crystal  space group  case  functional  remark  result
ZnInGaO4  R3m  interstitial H, ordered model, charge +1  HSE  its small supercell probably lowers the symmetry  nearest-neighbor H–O distance 0.97 angstrom; distance from H to each of its 2nd to 3rd closest O neighbors 2.19 angstrom; d(H–Zn) for the 2 closest Zn atoms 2.20 angstrom; distance between H and its 3rd closest Zn neighbor 2.24 angstrom; 4th shortest H–O interatomic distance 2.28 angstrom; nearest-neighbor H–In distance 2.39 angstrom
wurtzite BeO  P63mc  H on O's site, charge -1, H relaxed off the site, like an interstitial beside a vacancy  GGA-PBEsol  -  distance r(H–O) to the 3rd–4th nearest O (counting atoms neighbouring H or its initial position) 2.03 angstrom; longitudinal spring constant between hydrogen and its 3rd through 4th nearest oxygen atoms among the neighbors of its relaxed and initial positions 5.0 eV/Å²; 5th shortest H···O contact distance among O atoms adjacent to H or to its initial position 2.12 angstrom; H–O stretching force constant for the 5th nearest O among the neighbors of H and of its initial site 3.2 eV/Å²; hydrogen–beryllium separation for the 4th to 5th nearest Be atoms in the combined coordination environment of H and its original site 2.93 angstrom; longitudinal spring constant between hydrogen and its 4th through 5th nearest beryllium atoms among the neighbors of its relaxed and initial positions 0.1 eV/Å²
monoclinic ZrO2  P21/c  H on O's site, threefold O site, charge +1  HSE  -  interatomic distance r_H–O (2nd nearest O) 2.48 angstrom; H–O stretching force constant for the 2nd nearest O atom 1.8 eV/Å²
wurtzite ZnO  P63mc  interstitial H, charge +1  HSE  its small supercell probably lowers the symmetry  nearest-neighbor H–O distance 0.96 angstrom; nearest-neighbor H–Zn distance 2.11 angstrom; interatomic distance r between H and its 2nd–4th closest Zn atoms 2.47 angstrom